Simulation summary

We ran r²SCAN+rVV10 on InAs2Se6 (C2/c) (remark: metallic, and in good metals electrons carry most of the heat) and found that its Pugh's ratio B/G is 1.85, its speed of sound (longitudinal) is 2.44 km/s, its transverse elastic wave velocity vt is 1.37 km/s, its mean sound velocity vm is 1.52 km/s, its θ_Debye is 145 K and its glass limit of κ_lat is 0.29 W/(m K).

When ZrTaNi (Fmmm) is calculated with r2SCAN meta-GGA, the mean Zr Bader volume is 15.2 Å³, the mean Ta Bader volume is 19.2 Å³ and the mean Ni Bader volume is 15.6 Å³.

We ran r²SCAN shifted to the HSE06 gap on Ba4Ti3O10 (Fmm2) and found that its index of refraction along a at a wavelength of 589 nm is 2.23, its refractive index n along [010] at λ = 589 nm is 2.27 and its n (E ∥ c, λ = 589 nm) is 2.19.

We ran r²SCAN+rVV10 on C10H8F2O2 (P1) and found that its closest C–H contact distance is 1.08 Å, its closest C–F contact distance is 1.35 Å, its closest C–O contact distance is 1.35 Å and its minimum C–C interatomic distance is 1.38 Å.

When Cu2VO3(AsO4) (Cm) is calculated with r2SCAN meta-GGA, the electron effective mass m* is 8.00 m₀.

When Zr5PtSb3 (P63/mcm) is calculated with r2SCAN meta-GGA, the volume is 21 Å3/atom.

We ran r2SCAN meta-GGA on YPd4ZnAl2 (R-3m) and found that its unscreened Drude ħω_p is 5.52 eV, its smallest eigenvalue of the unscreened plasma frequency tensor is 4.49 eV, its lowest plasmon frequency is 12.49 eV, its localized surface plasmon resonance quality factor −ε1/ε2 at 633 nm is 1.3, its solar absorptance of an opaque sample is 29 % and its VLT (10 nm film) is 41 %.

We ran r2SCAN meta-GGA on YAg2Zn (Cmcm) and found that its volume-normalised absorption cross-section of a small spherical particle in water over 400–700 nm is 37 μm²/μm³ and its volume-normalised absorption cross-section of a small spherical particle in water over 700–1350 nm is 3.7 μm²/μm³.

We ran r2SCAN meta-GGA on SrCoRhGe2 (I-4m2) and found that its number of 4p electrons per germanium atom in filled states is 3.1 and its mean energy of the filled germanium 4p states measured from the Fermi level is -3.28 eV.

We ran r2SCAN meta-GGA on Ca8P5Br (I-4) and found that its computed volume deformation potential of the minimum direct band gap is 1.40 eV and its bulk modulus (K) is 47.5 GPa.

We ran r2SCAN meta-GGA on V5Se8 (C2/m) and found that its stiffness matrix element C46 is -5.3 GPa.

We ran GW (G0W0 from r²SCAN) on BaNb2O4 (Pbcm) and found that its computed band-gap energy is 1.4 eV.